ScSi (space group Cmcm, no. 63), paired Sc and Si vacancies / PBEsol + transition-state theory with r2SCAN vibrations (remark: the same calculation in r2SCAN missed its lab check on diffusion in compounds) / log10 of the defect's own diffusion coefficient in cm²/s at 300 °C (along c) -12.8
AlNi (space group Pm-3m, no. 221), paired Ni and Al vacancies / PBEsol + transition-state theory with r2SCAN vibrations (remark: the same calculation in r2SCAN missed its lab check on diffusion in compounds; its lowest form is 2 × Ni vacancy plus Ni on Al's site; a lower path may exist) / log10 of the defect's own diffusion coefficient in cm²/s at 300 °C -15.4
vacancy left by removing one Al atom from the Al-terminated (100) surface of CsCl-type RuAl, ideal bulk truncation, energetically most favorable termination / PBEsol + transition-state theory with r2SCAN vibrations (remark: the same calculation in r2SCAN missed its lab check on pure metals' adatoms; uses lower magnetic states in which it wasn't relaxed) / log10 of the defect's own diffusion coefficient in cm²/s at 300 °C -14.2 / log10 of the surface mass-transport diffusivity δD in cm³/s at 100 °C (stoichiometric crystal) -45.5 / log10 of the surface mass-transport diffusivity δD in cm³/s at 300 °C (stoichiometric crystal) -32.5 / log10 of the surface mass-transport diffusivity δD in cm³/s at 400 °C (stoichiometric crystal) -28.9
Ti adatom on a C54 TiSi2(111) slab terminated by Si atoms, top atoms shifted to the lowest form found in the cut's own cell, with a the shortest axis and c the longest / PBEsol + transition-state theory with r2SCAN vibrations (remark: the same calculation in r2SCAN missed its lab check on pure metals' adatoms; a lower path may exist; the path runs obliquely to this direction) / log10 of the defect's own diffusion coefficient in cm²/s at 300 °C (across [-110]) -17.5 / log10 of the surface mass-transport diffusivity δD in cm³/s at 100 °C (across [-110], stoichiometric crystal) -45.4 / log10 of the surface mass-transport diffusivity δD in cm³/s at 300 °C (across [-110], stoichiometric crystal) -33.0 / log10 of the surface mass-transport diffusivity δD in cm³/s at 400 °C (across [-110], stoichiometric crystal) -29.6
ScAl2 (space group Fd-3m, no. 227), paired Al and Sc vacancies / PBEsol + transition-state theory with r2SCAN vibrations (remark: the same calculation in r2SCAN missed its lab check on diffusion in compounds) / log10 of the defect's own diffusion coefficient in cm²/s at 300 °C -9.7
Cu vacancy on Al-terminated C2/m CuAl(110), ideal cleavage, energetically preferred termination, indexed in the cell with β = 125° / PBEsol + transition-state theory with r2SCAN vibrations (remark: the same calculation in r2SCAN missed its lab check on pure metals' adatoms; its lowest form is Al vacancy plus Al on Cu's site; a lower path may exist; a lower form of the defect may exist; may depend on the cell's size; this ideal face wouldn't be stable in equilibrium; the path runs obliquely to this direction) / log10 of the defect's own diffusion coefficient in cm²/s at 300 °C (across [1-10]) -11.7
Ru2Si (space group Pnma, no. 62), Ru self-interstitial (Ru(i)) / PBEsol + transition-state theory with r2SCAN vibrations (remark: the same calculation in r2SCAN missed its lab check on diffusion in compounds; its lowest form is Ru on Si's site plus Si interstitial; a lower path may exist) / log10 of the defect's own diffusion coefficient in cm²/s at 300 °C (along a) -13.7
IrSi (space group Pnma, no. 62), substitutional Si on the Ir sublattice paired with a single Ir vacancy / RPBE + transition-state theory with r2SCAN vibrations (remark: the same calculation in r2SCAN missed its lab check on diffusion in compounds; the perfect crystal would probably distort at 0 K; a lower path may exist; the crystal distorts easily, so it may depend on the cell) / log10 of the defect's own diffusion coefficient in cm²/s at 300 °C (along a) -28.3
Al vacancy at the C15-Al2Lu(100) surface with Lu termination, ideal bulk truncation, energetically most favorable termination / PBEsol + transition-state theory with r2SCAN vibrations (remark: the same calculation in r2SCAN missed its lab check on pure metals' adatoms; its lowest form is Lu vacancy plus Lu on Al's site; this ideal face wouldn't be stable in equilibrium) / log10 of the defect's own diffusion coefficient in cm²/s at 300 °C (along the faster of two perpendicular surface axes) -13.3 / log10 of the surface mass-transport diffusivity δD in cm³/s at 100 °C (along the faster of two perpendicular surface axes, stoichiometric crystal) -33.2 / log10 of the surface mass-transport diffusivity δD in cm³/s at 300 °C (along the faster of two perpendicular surface axes, stoichiometric crystal) -25.1 / log10 of the surface mass-transport diffusivity δD in cm³/s at 400 °C (along the faster of two perpendicular surface axes, stoichiometric crystal) -22.8
Ni2Si (space group Pnma, no. 62), vacancy on the Ni sublattice (V(Ni)) / RPBE + transition-state theory with r2SCAN vibrations (remark: the same calculation in r2SCAN missed its lab check on diffusion in compounds) / log10 of the defect's own diffusion coefficient in cm²/s at 300 °C (along a) -12.2
CoSi (space group P213, no. 198), Co self-interstitial (Co(i)) / PBEsol + transition-state theory with r2SCAN vibrations (remark: the same calculation in r2SCAN missed its lab check on diffusion in compounds) / log10 of the defect's own diffusion coefficient in cm²/s at 300 °C -12.9
Ta2Si (space group I4/mcm, no. 140), substitutional Si on the Ta sublattice paired with a single Ta vacancy / RPBE + transition-state theory with r2SCAN vibrations (remark: the same calculation in r2SCAN missed its lab check on diffusion in compounds; a lower path may exist) / log10 of the defect's own diffusion coefficient in cm²/s at 300 °C (along c) -29.1